compound	space group	case	functional	result
(10-11) IrRhPd surface	P-3m1, #164	t_film = 9.2 Å	TM	DOS near E_F (about ±0.2 eV) 1.446 states/eV per atom
Ca4LaSe5	-	thin (001)-oriented layer, film thickness ~15 Å, {100}-oriented with respect to the parent cubic axes	HSE06	DOS near E_F (about ±0.2 eV) 0.129 states/eV per atom
Y6CoCu5	Immm	(001) surface, 14.4 Å film	HSE12	DOS near E_F (about ±0.2 eV) 0.509 states/eV per atom
YScSb2	-	thin (001)-oriented layer, slab thickness ca. 8 Å, Miller indices {110} in the underlying cubic lattice, Bi substitution at the outermost Sb positions	PBEsol	DOS near E_F (about ±0.2 eV) 0.412 states/eV per atom
Fe2IrAl3	P4/mmm	-	r²SCAN	DOS near E_F (about ±0.2 eV) 0.594 states/eV per atom; degree of spin polarisation around E_F -69.68 %; elastic modulus C33 348.1 GPa; elastic modulus C44 148.0 GPa; highest spin magnetic moment among all atomic sites 0.846 μB
(010) Pt2Cu13 surface	P-1, #2	t_film = 10.7 Å	PBEsol	DOS near E_F (about ±0.2 eV) 0.389 states/eV per atom
Fe5Ir	Cmmm	(010) surface, 4.3 Å film	PBEsol	DOS near E_F (about ±0.2 eV) 1.387 states/eV per atom; degree of spin polarisation around E_F -73.24 %; highest spin magnetic moment among all atomic sites 3.011 μB
MgSc2Ir	P4/mmm	-	r²SCAN	DOS near E_F (about ±0.2 eV) 0.543 states/eV per atom
(0001) IrZn2Ge surface	P6_3/mmc, #194	t_film = 16.4 Å	HISS	DOS near E_F (about ±0.2 eV) 0.151 states/eV per atom
(001) Au3CuIn surface	Pmmn, #59	t_film = 15.6 Å	r²SCAN	DOS near E_F (about ±0.2 eV) 0.413 states/eV per atom
La4AuBr5	C2/m	-	OFR2	DOS near E_F (about ±0.2 eV) 0.554 states/eV per atom
NiCu4	I4/mmm, #139	-	vdW-DF-cx	DOS near E_F (about ±0.2 eV) 0.521 states/eV per atom